Calculated properties

crystal  symmetry  system  functional  energy relative to the unstrained cell [meV/atom]  uniaxial stress, positive in tension [GPa]
monoclinic Be2Zn3CdSe2Te4  C2, No. 5  +2% uniaxial strain along [100], other dimensions held  PBEsol  2.430  1.552